| Formula | Symmetry | Functional | Volume-specific absorption cross-section σ_abs/V of a small sphere in H₂O (400–700 nm) [μm²/μm³] | Volume-specific absorption cross-section σ_abs/V of a small sphere in H₂O (700–1350 nm) [μm²/μm³] |
|---|---|---|---|---|
| AuMg4Ba | Pmma, No. 51 | r2SCAN | 21 | 4.9 |
| YHf2In4 | I4/mmm | r2SCAN | 14 | 6.4 |
| ZnIrSc4 | F-43m, No. 216 | r2SCAN | 17 | 5.5 |
| Ca2BaSi2 | P21/m, No. 11 | r2SCAN | 13 | 3.4 |